DFT results

| crystal | space group | system | theory | remark | result |
|---|---|---|---|---|---|
| cubic aluminum arsenide | - | Be-Te pair (Be_Al–Te_As), in the q = 0 charge state | r2SCAN | such values missed their lab check, which had only other elements; one k-point can split like atoms by about 0.3 eV | initial-state Al 2p core-level binding-energy shift relative to the perfect crystal, averaged over 3 atoms 3.4 Å from the defect center 0.24 eV; initial-state Al 2p core-level binding-energy shift relative to the perfect crystal, averaged over 5 atoms 4.1 Å from the defect center -0.04 eV; initial-state Al 2p core-level binding-energy shift relative to the perfect crystal, averaged over 3 atoms 4.9 Å from the defect center -0.12 eV |
| wurtzite aluminum nitride | P6₃mc, hexagonal | Y-H pair (Y_Al–Hᵢ), in the q = +1 charge state | r2SCAN | such values missed their lab check, which had only other elements | initial-state Al 2p core-level binding-energy shift relative to the perfect crystal, averaged over 3 atoms 2.1 Å from the defect center 0.87 eV; initial-state Al 2p core-level binding-energy shift relative to the perfect crystal, averaged over 3 atoms 3.8 Å from the defect center 0.48 eV |